First-principles data

* TiVB$_2$ [#11]: r²SCAN formation energy from the elements -0.89 eV atom⁻¹
* NiPtS$_2$ [#98]: r²SCAN formation energy from the elements -0.47 eV atom⁻¹
* ZnHfO$_3$ [#167]: r²SCAN formation energy from the elements -2.86 eV atom⁻¹
* YPd3O4 [Pm-3n]: PBEsol formation energy from the elements -1.38 eV atom⁻¹